DFT results

Ir(111) (clean surface), surface Ir atom (bonded to 9 Ir, and to As of the adsorbate; 0.1 Å above the adsorbate-free surface's top heavy atom) beside intact adsorbed AsH3, coverage 0.98 per nm²; RPBE ΔSCF on r2SCAN+rVV10 geometries (remark: its lab check passed, but had no case like this; at best metastable, as a reacted form is lower); Ir 4f7/2 binding energy (referenced to the Fermi level, calibrated to one measured line): 60.67 eV; Ir 4f7/2 BE shift from the substrate signal: -0.13 eV